aluminum antimonide, Ni interstitial, neutral | r2SCAN | Ni self-force constant along the softest principal axis 1.3 eV/Å² | on-site force constant of Ni along the intermediate principal axis 3.9 eV/Å² | on-site force constant of Ni along the stiffest direction 3.9 eV/Å²
HfO₂:Si (12.5 cat%) in the monoclinic P21/c phase, stress-free, one quasi-random Hf28Si4O64 cell | PBEsol (remark: not checked against measurements; the monoclinic phase is strongly distorted) | shortest edge length of the pseudo-cubic unit cell 5.062 Å | intermediate pseudocubic lattice parameter 5.063 Å | longest pseudocubic lattice parameter 5.306 Å
α-cristobalite SiO2(101) with 4.9 single silanols per nm², reaction O-SiH2I* + NH2 → O-SiHI* + NH3 (hydrogen abstraction by a radical; following O-H* + SiH2I2 → O-SiH2I* + HI; the grafted Si is bonded to one O of the surface), 1.63 nm² cell | r²SCAN+rVV10 | ZPE correction to the activation energy relative to the adsorbed state -0.02 eV | ZPE correction to the TS energy (relative to separated reactants) 0.07 eV | vibrational zero-point energy of the separated products relative to the separated reactants 0.15 eV
gas-phase reaction BCl2(NEt2) → BHCl2 + EtN=CHMe | transition-state theory on PBE0-D3(BJ) (remark: not checked against measurements) | log10 of the high-pressure-limit rate constant in s⁻¹ at 200 °C -13.4 | log10 of the high-pressure-limit rate constant in s⁻¹ at 300 °C -8.7 | log10 of the high-pressure-limit rate constant in s⁻¹ at 400 °C -5.3